Simulation summary

Task: estimate the r2SCAN result for the (100) surface plane of RuZr2Ge2 (#127) (9.7 Å thick film).
Answer: E_vac − E_F 4.0 eV